DFT results

| formula | space group | case | theory | remark | specific surface energy [J m-2] |
|---|---|---|---|---|---|
| Cu2MgI4 | P-3m1 | (10-14) surface | r2SCAN+rVV10 | - | 0.22 |
| Al2TeO6 | Pnma | (001) surface | r2SCAN meta-GGA | - | 1.12 |
| Li2CuAl | F-43m | (1 1 1) facet | r2SCAN meta-GGA | - | 0.83 |
| LaNiC2 | Amm2 | (102) surface, no spin | GGA-PBEsol | - | 1.30 |
| TaW2Mo2 | R-3m | (10-10) facet | r2SCAN meta-GGA | - | 3.45 |
| Ti3CdTlB4 | P3m1 | (0001) facet | r2SCAN meta-GGA | - | 0.49 |
| hcp Tc | - | (0001) facet | r2SCAN meta-GGA | - | 2.34 |
| Ti3TaN2 | Cmcm | (1 3 0) facet | r2SCAN meta-GGA | - | 2.54 |
| La3InTh2N4 | P63/mmc | (11-22) surface | r2SCAN meta-GGA | - | 1.02 |
| Ni3V2O8 | R-3m | (0001) facet | r2SCAN meta-GGA | - | 0.96 |
| Cs2La2Ti3O10 | I4/mmm | (0 0 1) facet | r2SCAN+U | - | 0.07 |
| ZrWCo4 | F-43m | (100) surface | r2SCAN meta-GGA | - | 2.77 |
| CuGe12Si16P3 | P1 | (031) surface | r2SCAN meta-GGA | may be polar | 1.21 |
| Pd3B | P21/c | (100) surface | r2SCAN meta-GGA | - | 1.45 |
| ordered Hf0.875Zr0.125O2 | I-4m2 | (1 0 1) facet | r2SCAN meta-GGA | - | 1.36 |
| MnFe3Al4 | I4/mmm | (1 1 0) facet | r2SCAN meta-GGA | - | 1.74 |
| Sn3Te | P4/mmm | (0 0 1) facet | r2SCAN+rVV10 | - | 0.46 |
| ordered TaAlGe0.5Si0.5 | Amm2 | (1 1 0) facet | r2SCAN meta-GGA | - | 1.57 |
| Ba3SnO | Imma | (100) surface | r2SCAN+rVV10 | - | 0.65 |
| Zr3AlGe2Si3 | Cmcm | (0 2 3) facet | r2SCAN meta-GGA | - | 1.48 |
| Ni3Ga2Al | P6/mmm | (10-10) facet, no spin | r2SCAN meta-GGA | - | 1.83 |
| LaPrNi8Ru2 | Pmma | (100) surface | r2SCAN meta-GGA | - | 1.81 |
| CuInSi2P4 | I-4 | (1 0 1) facet | r2SCAN meta-GGA | may be polar | 1.01 |
| VW | Cmmm | (131) surface | r2SCAN meta-GGA | - | 3.13 |